Simulation summary

Task: estimate the HSE06 result for a sheet of tetradymite-type Sb2SeTe2 in R-3m (3 layers).
Answer: electron affinity (EA) 4.39 eV

Q: What does PBEsol give for the (010) surface of MgLa2TiO6 in P21/c (11.1 Å film)?
A: The computed bandgap energy is 2.92 eV.

Experiment gives Tl3SbS4 (P1) a density of 6.45 g/cm³ (X-ray density, X-ray diffraction).
Task: estimate the PBE result for Tl3SbS4 in I-43m.
Answer: lattice constant a 7.887 Å, ρ_calc 5.843 g/cm^3, ⟨d_NN⟩ 2.694 Å and mean Tl–neighbor distance (4 nearest neighbors) 3.221 Å

Q: What does SevenNet-l3i5+D3(BJ) (machine-learned potential) give for a sheet of β-GaS in P63/mmc (2 layers)?
A: The cleavage energy E_cl is 0.30 J/m^2.

Task: estimate the r2SCAN+rVV10 result for a (010) slab of NiCo5Fe6 in Cmmm, no. 65 (17.8 Å thin film).
Answer: DOS within ~0.2 eV of E_F 0.601 states/eV per atom, near-E_F spin polarization -52.57 % and maximum local spin moment 3.165 μB

Task: estimate the PBEsol result for the (010) surface of Rb2K3Cl5 in C2/m (10.7 Å film).
Answer: surface energy per unit area 0.20 J/m^2

Q: What does LDA give for a (100) slab of GeTiO4 in Cmmm, no. 65 (13.0 Å thin film)?
A: The ionization energy is 7.92 eV.

Q: What does PBE give for Cu?
A: The DOS within ~0.2 eV of E_F is 0.305 states/eV per atom and the average band velocity magnitude at E_F is 10.88 10⁵ m/s.

Q: What does PBE give for Al8Cu3Ir in C222, no. 21?
A: The lattice constant a is 4.923 Å, the unit-cell edge length b is 8.547 Å and the unit-cell parameter c is 8.688 Å.

Q: What does PBEsol give for a (11-20) slab of 2H-CoAgO2 (4.3 Å thin film)?
A: The ⟨d_NN⟩ is 1.880 Å, the geometric slab thickness excluding atomic radii is 2.762 Å and the shortest interatomic contact is 1.803 Å.

Q: What does PBE give for a (100) surface slab of NiCo2Ir (approximately 10 Å in thickness, {100}-oriented in the parent tetragonal frame, aluminum in place of the outermost cobalt)?
A: The vacuum work function is 4.58 eV.

Q: What does AM05 give for a (100) slab of Co2Fe3Ti in Cmmm, no. 65 (4.0 Å thin film) (remark: doubtful)?
A: The DOS within ~0.2 eV of E_F is 1.018 states/eV per atom, the near-E_F spin polarization is -46.36 % and the maximum local spin moment is 2.555 μB.

Task: estimate the PBE+D3(BJ) result for C replacing N in AlGaNAs in Pmm2, no. 25 (25% C-doped).
Answer: DOS within ~0.4 eV of E_F 0.177 states/eV per atom

Task: estimate the PBEsol result for a (100) slab of PdCo3 in Imm2, no. 44 (3.9 Å thin film).
Answer: vacuum work function 4.67 eV

Task: estimate the PBEsol result for substitutional Si in a sheet of C (1 out of 32) (remark: doubtful).
Answer: electron affinity (EA) 4.40 eV

Task: estimate the PBE+D3(BJ) result for a free-standing 2D crystal of rhombohedral WS2 (1 monolayer).
Answer: cleavage energy E_cl 0.55 J/m^2

Task: estimate the revPBE result for the (110) surface of zinc-blende CdSe in F-43m (11.0 Å film) (remark: doubtful: it includes the strain energy of another functional's geometry).
Answer: surface energy per unit area 0.20 J/m^2

Task: estimate the PET-MAD-S 1.6 (machine-learned potential) result for a (111) slab of vacancy-ordered double perovskite Cs2TeCl6 in Fm-3m, no. 225 (12.5 Å thin film).
Answer: surface energy per unit area 0.09 J/m^2

Task: estimate the LDA result for a (100) slab of Pt2Mo-type Ni2V (6.2 Å thin film).
Answer: DOS within ~0.2 eV of E_F 1.196 states/eV per atom

Q: What does PBEsol give for Co6Ir3Pd in Pm, no. 6?
A: The mean Ir–neighbor distance (12 nearest neighbors) is 2.600 Å and the mean Pd–neighbor distance (12 nearest neighbors) is 2.615 Å.

Q: What does PBE+D3(BJ) give for Nb2CS2 in R-3m?
A: The E_f is -1.01 eV per atom.

Q: What does HSE06@PBE give for the (001) surface of rutile GeO2 in P42/mnm (4.4 Å film)?
A: The ionization energy is 8.38 eV.

Task: estimate the HSE06@PBE result for Cd replacing Zn (next to 4 S) in ordered ZnS0.5Se0.5 in P-4m2, no. 115 (1 out of 16).
Answer: computed largest E_g near the Fermi energy 2.574 eV and computed occupied-unoccupied gap 2.574 eV

Task: estimate the PBEsol result for Sb replacing Ge in Ti3C2Ge MAX phase (1 out of 8).
Answer: DOS within ~0.4 eV of E_F 0.314 states/eV per atom

Task: estimate the LDA (VWN) result for a (100) surface slab of MnP (roughly 8 angstroms thick).
Answer: net magnetic moment μ 0.93 μB per atom

Task: estimate the r2SCAN result for S substituting for Br in AuBr in P42/ncm (under +1.2% of biaxial strain in the (001) plane, 1 in 16) (remark: doubtful: it includes the strain energy of another functional's geometry).
Answer: substitution energy E_sub 1.09 eV

Task: estimate the PBEsol result for a (110) slab of FeMn in P4/mmm, no. 123 (8.6 Å thin film) (remark: doubtful).
Answer: vacuum work function 4.91 eV

Q: What does r2SCAN give for VCa3CAs2 in P-6m2, no. 187?
A: The DOS within ~0.4 eV of E_F is 0.510 states/eV per atom, the near-E_F spin polarization is 30.01 % and the maximum local spin moment is 2.092 μB.

Q: What does PBE give for a (110) film of CoFe (about 10 Å thick)?
A: The net magnetic moment μ is 2.24 μB per atom.

Task: estimate the PBE+D3(BJ) result for a free-standing 2D crystal of ordered In0.75Ga0.25Te0.5Se0.5 in Cm, no. 8 (2-layer slab).
Answer: ⟨d_NN⟩ 2.654 Å, separation of the outermost nuclei along the surface normal 14.14 Å and mean spacing of neighbouring layers 8.512 Å

Task: estimate the HSE06@PBE result for Zn3STe2 in P3m1, no. 156.
Answer: computed bandgap energy 1.23 eV

Q: What does PBE give for a neutral F vacancy (site 2 of 2) in RbBF4 in Cmcm, no. 63 (pure-element reservoirs, 36-atom supercell) (remark: doubtful: it includes the strain energy of another functional's geometry)?
A: The ΔE_f is 6.32 eV.